First-principles data

Formula & System & Theory & Remark & Result \\
\hline
bare W(110) & reaction MoCl5 → MoCl4* + Cl* at a full inhibitor layer of dichlorodimethylsilane (bound by SiMe2Cl2 → SiC2H6* + 2 Cl*; 2.0 per nm²), less one molecule per cell,, 1.48 nm² cell & rev-vdW-DF2//r2SCAN+rVV10 & not checked against measurements; the inhibitors move aside, over an unknown barrier & reaction energy to the adsorbed products, relative to the separated reactants -5.84 eV \\
reaction Ti(CH3CH(CH3)O)2* → Ti(CH3CH(CH3)O)* + CH3CH(CH3)O* on Al-terminated Al3Ti(110) & - & rev-vdW-DF2 & this method puts whole depositions too far uphill & energy of reaction with all species adsorbed separately 0.76 eV \\
surface reaction CH3CH(CH3)OH_ads → CH3CH(CH3)O_ads + H_ads on single-crystal Cu(111) & - & RPBE//rev-vdW-DF2 & not checked against measurements & energy of reaction with all species adsorbed separately 0.24 eV \\
surface reaction CH3CH(CH3)CH3_ads → CH3C(CH3)CH3_ads + H_ads on single-crystal Ru(10-11) & - & optB88-vdW//rev-vdW-DF2 & not checked against measurements & energy of reaction with all species adsorbed separately 0.03 eV \\
the reaction SiH2Br* → SiH2* + Br* on Si-terminated NbSi2(10-12) & - & r2SCAN+rVV10//rev-vdW-DF2 & not checked against measurements & energy of reaction with all species adsorbed separately -0.63 eV \\
a-SiO2 with a surface OH coverage of 4.1 per nm² & reaction O-[C4H12NSi]* + HfCp(NMe2)3 → O-Hf(C5H5)(NMe2)2* + [C4H12NSi]NMe2 (HfCp(NMe2)3 = (cyclopentadienyl)tris(dimethylamido)hafnium) at a full inhibitor layer of bis(dimethylamino)dimethylsilane (bound by SiMe2(NMe2)2 + H* → SiC4H12N* + C2H7N; 2.1 per nm²), 1.45 nm² cell & optB88-vdW//r2SCAN+rVV10 & not checked against measurements; one patch of a glass that a learned potential made; the slab has a lower form & reaction energy to the adsorbed products, relative to the separated reactants 0.35 eV; net reaction energy with reactants and products at infinite separation -0.44 eV \\
CCHCHCHCC* dissociation into CCHCHCHC* and C* on Rh(111) & - & optB88-vdW//rev-vdW-DF2 & not checked against measurements & energy of reaction with all species adsorbed separately -0.29 eV \\
the reaction cyclo[C(CHCH3)CHCHCHCH]* → cyclo[C(CCH3)CHCHCHCH]* + H* on Si-terminated CoSi2(111) & - & r2SCAN+rVV10//rev-vdW-DF2 & not checked against measurements & energy of reaction with all species adsorbed separately 0.33 eV \\
SiH2N(CH3)2(ads) → SiHN(CH3)2(ads) + H(ads) on Si-terminated Mo3Si(110) & - & optB88-vdW//rev-vdW-DF2 & not checked against measurements & energy of reaction with all species adsorbed separately 0.36 eV \\
the reaction SiCl2N(C(CH3)(NCH3))(CH3)* → SiClN(C(CH3)(NCH3))(CH3)* + Cl* on Si-terminated MnP-type RhSi(011) (axes b < a < c) & - & rev-vdW-DF2 & not checked against measurements & energy of reaction with all species adsorbed separately -0.55 eV \\
C2H6* dissociation to C2H5* + H* over the hexagonal MoSi2(10-11) surface with Si termination & - & optB88-vdW//rev-vdW-DF2 & not checked against measurements & energy of reaction with all species adsorbed separately -0.26 eV \\
amorphous SiOCN with 11% H (modelled as Si40O40N18C10H14) & reaction Si-C + HF → Si-F + H-C of one molecule with one Si-C bond, at one 1.84 Å bond picked for a low transition state, with the attacked Si bonded to 2 O, 1 N and 1 C, and the leaving C to 4 Si at angles of 96°, 103° and 119° to the bond & rev-vdW-DF2 on r2SCAN+rVV10 geometries & the same calculation in r2SCAN+rVV10 missed its lab check on reaction energies; the glass is a bond-switching model & reaction energy relative to the gas-phase molecule and the pristine glass (negative = exothermic) -1.15 eV \\
hydroxylated monoclinic ZrO2(-111) facet bearing 4.5 bridging OH groups per square nanometer & reaction O-[C4H12NSi]* + MoO2Cl2 → O-MoOCl2(O[C4H12NSi])* at a full inhibitor layer of bis(dimethylamino)dimethylsilane (bound by SiMe2(NMe2)2 + H* → SiC4H12N* + C2H7N; 2.3 per nm²), 1.33 nm² cell & rev-vdW-DF2//r2SCAN+rVV10 & not checked against measurements; the reference layer relaxed to a lower form & reaction energy to the adsorbed products, relative to the separated reactants 0.42 eV \\
reaction Al(CH3)* → Al* + CH3* on Al-terminated RuAl(100) & - & RPBE//rev-vdW-DF2 & this method puts whole depositions too far uphill & energy of reaction with all species adsorbed separately -0.32 eV \\
otherwise bare Si(001)-(2×1) & reaction PH2* → PH* + H* (decomposition of an adsorbed fragment; the group's H moves to a surface Si atom that is two bonds from its site, and its P atom bonds to a surface Si atom that is two bonds from its site) at the two atoms of one dimer (Si-PH2 and Si-H), 2.36 nm² cell & rev-vdW-DF2//r2SCAN+rVV10 & not checked against measurements; a bare dimer is flat rather than buckled in some state & ΔE to the best-site product found -0.54 eV \\
Langmuir–Hinshelwood reaction PtF6* + H* → PtF5* + HF* on the Si termination of PtSi(011) (axis convention b < a < c) & - & optB88-vdW//rev-vdW-DF2 & this method puts whole depositions too far uphill & energy of reaction with all species adsorbed separately -0.23 eV \\
cyclo[CH(SiI3)CHCHCHCH](a) → Cp(a) + SiI3(a) step on a CoSi(100) slab with mixed Co–Si termination & - & r2SCAN+rVV10//rev-vdW-DF2 & not checked against measurements; the slab's lower magnetic state isn't used & energy of reaction with all species adsorbed separately -1.37 eV \\
CNH2* → NH2* + C* on Al-terminated γ-TiAl(110) & - & optB88-vdW//rev-vdW-DF2 & not checked against measurements & energy of reaction with all species adsorbed separately -0.81 eV \\
the reaction Al(C2H5)(EtCp)* → Al(EtCp)* + C2H5* on Al/Ni-terminated NiAl(110) & - & r2SCAN+rVV10//rev-vdW-DF2 & this method puts whole depositions too far uphill & energy of reaction with all species adsorbed separately -0.19 eV \\
2×1-reconstructed Ge(001), otherwise H-terminated & reaction SiH3* + H* → SiH2* + H2(g) (elimination from an adsorbed fragment; the group's H leaves with the other site's H) at neighbouring atoms of two dimers in one row (Ge-SiH3 and Ge-H), 2.56 nm² cell & r2SCAN+rVV10 & not checked against measurements; the path's product lies well above the lowest & energy of reaction to the separated products 2.14 eV; reaction energy to the adsorbed products, before desorption 2.09 eV; energy of desorption of the gaseous product 0.05 eV \\
clean MgO(100) surface & etch step *OH + *OH → *O + H2O(g) (H2O forming from OH and a neighbouring OH; once the site has reacted with 2 HF), 1.41 nm² cell & rev-vdW-DF2//r2SCAN+rVV10 & not checked against measurements; may include halogens' moves to other cations; other bonds change too; the initial surface may have a lower form & reaction energy (to the separated products, at the best site found) 0.65 eV \\
the reaction CH3OH* → CH3* + OH* on Mo(321) & - & optB88-vdW//rev-vdW-DF2 & not checked against measurements & energy of reaction with all species adsorbed separately -2.31 eV \\
hydroxylated monoclinic HfO2(-111) with 2.3×10¹⁴ cm⁻² terminal and 2.3×10¹⁴ cm⁻² bridging OH groups & reaction O-H* + O-HfI3* → (O)2HfI2* + HI (later ligand exchange; following O-H* + HfI4 → O-HfI3* + HI; the grafted Hf is bonded to two O and one OH of the surface), 1.31 nm² cell & rev-vdW-DF2//r2SCAN+rVV10 & not checked against measurements & energy of reaction to the separated products 1.66 eV; overall reaction energy to separated products, best site found 1.54 eV; reaction energy to the adsorbed products, before desorption 0.94 eV; energy of desorption of the gaseous product 0.72 eV \\
β-Si3N4(0001) with 6.0 OH and 6.0 NH per nm² & reaction N-H* + hexyne → N-(hexyne·H)* (hexyne = 3-hexyne), 1.50 nm² cell & optB88-vdW//r2SCAN+rVV10 & not checked against measurements; the slab has a lower form & reaction energy to the adsorbed products, relative to the separated reactants -0.42 eV \\
4H-SiC (000-1) surface with the remaining sites H-covered & reaction BH2* → BH* + H* (decomposition of an adsorbed fragment; the group's H moves to a surface C atom that is two bonds from its site) at two neighbouring top atoms (C-BH2 and bare C), 0.98 nm² cell & HSE06-D3(BJ)//r2SCAN+rVV10 & not checked against measurements & energy of reaction -0.07 eV \\
the reaction PF* → F* + P* on Al/Ir-terminated IrAl(110) & - & rev-vdW-DF2 & not checked against measurements; an adsorbate has partly split & energy of reaction with all species adsorbed separately 0.06 eV \\
non-crystalline Sc2O3 & reaction Sc-O + H2O → Sc-OH + H-O of one molecule with one Sc-O bond, at one 2.14 Å bond picked as typical, with the attacked Sc bonded to 6 O, and the leaving O to 4 Sc at angles of 97°, 98° and 118° to the bond & rev-vdW-DF2 on r2SCAN+rVV10 geometries & the same calculation in r2SCAN+rVV10 missed its lab check on reaction energies; a learned potential made the glass; other bonds change too; the search is unsure in glasses with a metal; the attacked bond doesn't fully break & reaction energy relative to the gas-phase molecule and the pristine glass (negative = exothermic) 1.67 eV \\
surface reaction CHCHO_ads → C2H2_ads + O_ads on single-crystal Ni(111) & - & rev-vdW-DF2 & not checked against measurements & energy of reaction with all species adsorbed separately -0.75 eV \\
step with initial state CN* and final state C* + N* on Ir (211) & - & r2SCAN+rVV10//rev-vdW-DF2 & not checked against measurements & energy of reaction with all species adsorbed separately -0.18 eV \\
O atom transfer from adsorbed CO2 to the Al-terminated θ-CuAl2(001) surface, leaving CO* & - & RPBE//rev-vdW-DF2 & not checked against measurements & energy of reaction with all species adsorbed separately -0.57 eV \\
bare tetragonal W2N(001), of the β-Mo2N type & etch step Cl2(g) → Cl (on 1 W) + Cl (on 2 W) (Cl2 breaking its Cl-Cl bond), 1.46 nm² cell & RPBE//r2SCAN+rVV10 & not checked against measurements; its electronic state is in doubt; the surface is metastable, as it has a lower form & reaction energy with the separated reactants as the zero of energy -4.89 eV \\
δ-Ni2Si(100) (axes b < a < c), Ni-terminated: cyclo[C(CH2CH3)CH2CH2CH2CH]* → cyclo[C(CH2CH3)CH2CH2CHCH]* + H* & - & optB88-vdW//rev-vdW-DF2 & not checked against measurements & energy of reaction with all species adsorbed separately 0.44 eV \\